{"compound": "L12 NbZn₃(111) surface", "space_group": "Pm3̄m", "method": "r2SCAN+rVV10", "surface energy [J/m²]": 2.34}
{"compound": "Ni3Zn", "space_group": "Pm-3m", "system": "(221) surface", "method": "DFT-r2SCAN", "surface energy [J/m²]": 2.07}
{"compound": "orthorhombic Ti₆Ge₅(010) surface", "space_group": "Ibam", "method": "DFT (LDA)", "surface energy [J/m²]": 1.84}
{"compound": "tetragonal CuMg₂GaS₄(101) surface", "space_group": "I4̄2m", "method": "r2SCAN+rVV10", "surface energy [J/m²]": 0.80}
{"compound": "triclinic CePd₇Au₄(001) surface", "space_group": "P1̄", "method": "DFT-r2SCAN", "surface energy [J/m²]": 1.00}
{"compound": "monoclinic Sr₂Rh₂Ga(100) surface", "space_group": "C2/c", "method": "r2SCAN+rVV10", "surface energy [J/m²]": 1.05}
{"compound": "orthorhombic AgTe₅(021) surface", "space_group": "Cmcm", "method": "DFT-r2SCAN", "surface energy [J/m²]": 0.22}
{"compound": "rhombohedral LiIn(CO₃)₂(101̄4) surface", "space_group": "R3̄", "method": "DFT-r2SCAN", "surface energy [J/m²]": 0.56}
{"compound": "tetragonal Tb₅Zn₄In(111) surface", "space_group": "P4/mmm", "method": "DFT-r2SCAN", "surface energy [J/m²]": 1.17}
{"compound": "hexagonal InZr₃N₂(101̄1) surface", "space_group": "P6₃/mmc", "method": "DFT-PBEsol", "surface energy [J/m²]": 1.75}
{"compound": "tetragonal ErTl₇(113) surface", "space_group": "P4/mmm", "method": "r2SCAN+rVV10", "surface energy [J/m²]": 0.58}
{"compound": "tetragonal Bi₃₁FeO₃₂Se₁₆(111) surface", "space_group": "P4mm", "method": "DFT-r2SCAN", "remark": "perhaps lowered by a distortion", "surface energy [J/m²]": 0.49}